Calculated properties

crystal; space group; functional; result
cubic perovskite CsNbO₃; -; r2SCAN+rVV10; "min. optical phonon freq. -369 cm⁻¹; maximum zone-center phonon frequency with LO-TO splitting 622 cm⁻¹"
tetragonal PtRh; P4/mmm; DFT (r2SCAN); "incompressibility 279 GPa; elastic shear modulus 115 GPa; Young's modulus of elasticity 302 GPa"